First-principles data

transition-state theory on ωB97M-V//r2SCAN+rVV10 predicts that the reaction [C2H3O2]* + Hf(MeCp)2Me2 → Me* + [C2H3O2]Hf(MeCp)2Me (Hf(MeCp)2Me2 = dimethylbis(methylcyclopentadienyl)hafnium) at a full inhibitor layer of acetic acid (bound by AcOH + OH* → C2H3O2* + H2O; 3.4 per nm²) on amorphous SiO2 with 4.1 OH per 100 Å² of surface (1.45 nm² slab cell, gas phase at 10 Pa) (remark: not checked against measurements; an unconfirmed saddle; one patch of a glass that a learned potential made; the separated products may be too high; the slab has a lower form; with estimated vibrations) has a lg(r_net / s⁻¹) per site, competing pathways excluded, T = 150 °C of -8.5, a lg(r_net / s⁻¹) per site, competing pathways excluded, T = 250 °C of -7.3 and a lg(r_net / s⁻¹) per site, competing pathways excluded, T = 350 °C of -6.5.